compound & symmetry & system & functional & remark & result \\
\hline
HgZnCdSe3 & Cc & +2% uniaxial strain along [010], other dimensions held & DFT-HSE06 & - & mean nearest-neighbour (NN) spacing 2.552 Å; shortest Zn nearest-neighbour distance 2.486 Å; first-shell Zn bond distance (max.) 2.508 Å \\
hafnium tantalum nitride (HfTaN) & P3m1, No. 156 & - & DFT-PBEsol & - & DOS within ~0.2 eV of E$_F$ 0.226 states/eV per atom; Fermi-surface average of v$_F$ 4.592 10⁵ m/s; VRH shear modulus G 130.9 GPa; isotropic Young's modulus in the Voigt–Reuss–Hill (VRH) scheme 332.9 GPa; second-order elastic constant C$_{11}$ 432.6 GPa; second-order elastic constant C$_{12}$ 152.9 GPa \\
YSc3Al4Ge4 & Cm & - & DFT-HSE06 & - & ΔH$_f$ -0.67 eV atom⁻¹ \\
SrLa2Se4 & Fd-3m & - & DFT-r2SCAN & - & static relative permittivity 12.1 \\
RbKAuAs & P21/m & - & r2SCAN+D4 & doubtful & average electronic part of the relative permittivity 6.211; directionally averaged long-wavelength refractive index 2.492 \\
KRbSSe & P3m1, No. 156 & - & MACE-MPA-0 (machine-learned potential) & - & softest optical mode frequency at q = 0 (negative if unstable) 68.27 cm-1 \\
AuBr$_2$ClRb$_4$ & P2/m, No. 10 & - & optB88-vdW & doubtful: it includes the strain energy of another functional's geometry & ΔH$_f$ -1.67 eV atom⁻¹ \\
lithium cadmium aluminum selenide (LiCd$_2$AlSe$_4$) & I-4, No. 82 & P = 2 GPa & DFT-PBEsol & - & calculated energy gap 1.76 eV \\
CaPdGa2Si & Imm2 & - & DFT-r2SCAN & - & electrical resistivity at 300 K 16.5 uOhm cm \\
silver zinc indium sulfide (AgZnInS$_3$) & Cm, No. 8 & - & PET-OMAD-S (machine-learned potential) & without LO-TO splitting & top zone-centre optical mode 341 cm-1 \\
Mo$_2$W$_5$ intermetallic & R-3m, No. 166 & - & DFT-r2SCAN & - & 300 K lattice-scattering resistivity in the basal plane 5.996 uOhm cm; phonon resistivity ρ$_{ph}$ parallel to c at T = 300 K 5.528 uOhm cm; electron-phonon interaction constant lambda 0.288; mean free path l$_e$ of conduction electrons at 300 K 16.29 nm \\
Bi$_2$O$_2$Sr$_2$Te$_3$ & C2/m, No. 12 & - & r2SCAN+D4 & doubtful & m$_h$* (harmonic average over directions) 0.277 m0 \\
Cs5HBr3F & Cm & - & optPBE-vdW & - & ΔH$_f$ -1.84 eV atom⁻¹ \\
tantalum gallium carbide (Ta$_2$GaC) & R-3m, No. 166 & - & vdW-DF-cx & doubtful: it includes the strain energy of another functional's geometry & ΔH$_f$ -0.49 eV atom⁻¹ \\
BrH$_4$ILiNaO$_2$ & Pm, No. 6 & P = 2 GPa & CHGNet 0.3.0 (machine-learned potential) & - & V/N 14.6 Å³/atom \\
Bi$_2$BrISe$_2$ & Pm, No. 6 & +2.4% strain along the [001] axis, no transverse cell relaxation & r2SCAN+D3(BJ) & without LO-TO splitting & top zone-centre optical mode 177 cm-1 \\